Calculated properties

Compound; Space group; System; Theory; Remark; Result
Ru(10-15) surface with adsorbed Ru(acac)3; -; acac: acetylacetonate; detailed balance with unit sticking on RPBE//rev-vdW-DF2; the same calculation in rev-vdW-DF2 missed its lab check on binding energies; "log10 k_des(200 °C) in s⁻¹ 6.7; log10 k_des(300 °C) in s⁻¹ 9.5; log10 k_des(400 °C) in s⁻¹ 11.4"
Si(100)-(2×1), with one Cl on each dimer atom; -; "etch step (*Si)2(*SiCl)SnCl + HCl(g) → (*Si)2SnCl2 + *SiHCl (HCl breaking the Sn-Si dimer bond; Sn in place of the reacting Si atom), 1.18 nm² cell"; transition-state theory on HSE06-D3(BJ)//r²SCAN+rVV10; r2SCAN+rVV10 missed its lab check on barriers; "log10(r/s⁻¹) for barrier crossing per vacant site from the gas at 1 Torr and 25 °C -23.1; log10(r/s⁻¹) for barrier crossing per vacant site from the gas at 1 Torr and 250 °C -12.0; log10(r/s⁻¹) for barrier crossing per vacant site from the gas at 1 Torr and 600 °C -6.0; log10 of the forward rate constant (s⁻¹) at 25 °C, starting from the adsorbed reactant -17.1; log10 of the forward rate constant (s⁻¹) at 250 °C, starting from the adsorbed reactant -4.8"
bare TiSi2(001) in the C54 phase; -; "MoO2Cl2 adsorbed on a full inhibitor layer of butanal (bound by butanal → C4H7O* + H*; 3.8 per nm²), supercell area of 1.57 nm²"; transition-state theory on rev-vdW-DF2//r²SCAN+rVV10; "not checked against measurements; other bonds change too; the reference layer relaxed to a lower form; the slab has a lower form; with estimated vibrations"; "Arrhenius parameter Ea of molecular desorption at 400 °C 1.65 eV; lg(k_des/s⁻¹), molecular desorption, T = 250 °C 2.0; lg(k_des/s⁻¹), molecular desorption, T = 400 °C 5.6; lg(k_des/s⁻¹), molecular desorption, T = 550 °C 7.8"
zinc-blende GaP; F-43m; antimony incorporated on the phosphorus sublattice, zero net charge; HSE06 (partly with r²SCAN force constants) + T-matrix and Boltzmann transport; the same calculation in r2SCAN missed its lab check; "number density of defects degrading the 300 K lattice thermal conductivity by 10% 1.9e+18 cm^-3; number density of defects degrading the 300 K lattice thermal conductivity by 50% 4.3e+19 cm^-3"